DFT results

1. W3Nb2 (I4/mmm): DFT (r2SCAN) density of states within about 0.2 eV of the Fermi level 0.495 states/eV per atom, shear modulus (Hill average) 103.6 GPa, Young's modulus (Hill average) 273.8 GPa, elastic constant C11 440.8 GPa, elastic constant C12 168.0 GPa, elastic constant C13 166.2 GPa
2. Al2 Ge2 La1 (No. 164): AM05 density of states within about 0.2 eV of the Fermi level 0.359 states/eV per atom
3. Al2 Ca1 Ga2 (No. 164), at the lattice parameters of CaAl2Si2: DFT (PBEsol) density of states within about 0.2 eV of the Fermi level 0.551 states/eV per atom, Drude plasma energy (mean over directions) 5.368 eV, Drude plasma energy (along c) 5.039 eV, resistivity times mean free path, ρλ (mean over directions) 11.61 10⁻¹⁶ Ω m², resistivity times mean free path, ρλ (in the basal plane) 10.87 10⁻¹⁶ Ω m², resistivity times mean free path, ρλ (along c) 13.44 10⁻¹⁶ Ω m²
4. NiAs-type lanthanum monoiodide: DFT (r2SCAN) density of states within about 0.2 eV of the Fermi level 0.481 states/eV per atom, mean Fermi velocity 3.752 10⁵ m/s